First-principles data

dolomite-type BaTi(BO3)2 by r²SCAN -> mean electron effective mass 2.65 electron masses
LiBeAs in P4/nmm by r²SCAN -> mean electron effective mass 0.33 electron masses
LiNbO3-type ZnTiO3 in R3c by r²SCAN -> mean electron effective mass 3.06 electron masses
Ruddlesden-Popper Ba2SnO4 by r²SCAN -> mean electron effective mass 0.41 electron masses
Li5Al3Si2P2 in P-4m2 by r²SCAN -> mean electron effective mass 0.30 electron masses
β-As2Te3 in R-3m by r2SCAN+D4 -> mean electron effective mass 0.09 electron masses [expt.: As2Te3 (C2/m): electron mass = 0.36 m_e (300 K)]
Tl2MgHfSe4 in C2/c by r2SCAN+rVV10 -> mean electron effective mass 0.82 electron masses
Sn2TeI2 in R-3m by r²SCAN -> mean electron effective mass 0.29 electron masses
wurtzite ZnSe in P63mc by r²SCAN -> mean electron effective mass 0.13 electron masses [expt.: ZnSe (F-43m): electron mass = 0.137 m_e (bare mass, polaron effect removed, cyclotron resonance)]
NaMn2SbSe in I4mm by r²SCAN -> mean electron effective mass 1.27 electron masses
ZnSc2S4 in Fd-3m by r²SCAN -> mean electron effective mass 0.33 electron masses
ArAs2 in P63/mmc by r2SCAN+D4 -> mean electron effective mass 0.34 electron masses
wulfenite (PbMoO4) by r²SCAN -> mean electron effective mass 1.15 electron masses
CuHgSeCl in Pbam by r2SCAN+D4 -> mean electron effective mass 0.40 electron masses
AgCuGa2Se4 in I-4 by r²SCAN -> mean electron effective mass 0.10 electron masses
ordered InI0.5Br0.5 in Pmma by r²SCAN -> mean electron effective mass 0.26 electron masses
BaAg2Te2 in Pnma by r2SCAN+rVV10 -> mean electron effective mass 0.48 electron masses
SrZn2As2 in P-3m1 by r²SCAN -> mean electron effective mass 0.17 electron masses
Cd3(BO3)2 in C2/m by r²SCAN -> mean electron effective mass 0.42 electron masses
cubic Sb2O3 by r²SCAN -> mean electron effective mass 0.69 electron masses
ordered MnSe0.75S0.25 in R-3m by r2SCAN+rVV10 -> mean electron effective mass 1.47 electron masses
SrMg5Sb4 in P-3m1, carriers: electrons by HSE06 with spin-orbit coupling where it matters -> mean electron effective mass 0.31 electron masses
Ca2SbI in I41/amd by r²SCAN -> mean electron effective mass 0.37 electron masses
NaLaO2 in I41/amd by r²SCAN -> mean electron effective mass 0.46 electron masses
PbNi3O6 in R3 by r2SCAN+U -> mean electron effective mass 1.23 electron masses
Cs2Al2As2O7 in P-3m1 by r²SCAN -> mean electron effective mass 1.14 electron masses
B1 PbS by r²SCAN -> mean electron effective mass 0.20 electron masses [expt.: electron mass = 0.16 m_e (halite)]
CuSe2Cl in P21/c by r2SCAN+rVV10 -> mean electron effective mass 0.95 electron masses
Cs2TlScI6 in Fm-3m by r²SCAN -> mean electron effective mass 5.23 electron masses
KZnAs in P63/mmc by r²SCAN -> mean electron effective mass 0.10 electron masses
CaSb2O6 in P321 by r²SCAN -> mean electron effective mass 0.39 electron masses
SiSe2 in I-42d by r2SCAN+rVV10 -> mean electron effective mass 0.60 electron masses